Simulation summary

Calculations on a shorted metal-ferroelectric-metal structure of Pca2_1 Hf0.5Zr0.5O2(111) with Ru(0001) as top and bottom electrodes (6 cation planes thick, ordered alloy, hcp Ru strained to fit the film, abrupt single-domain model, polarization counted from cubic fluorite, polarized from bottom to top, with one O vacancy just above cation plane 4 from the bottom (by its place in the cubic fluorite), on a site that is fourfold in the bulk, one per 45 Å², neutral cell) with RPBE on r²SCAN+rVV10 geometries (remark: not checked against measurements) yield a defect formation energy of the vacancy (chemical potential from O2 at 0 K, no correction applied) of 5.47 eV.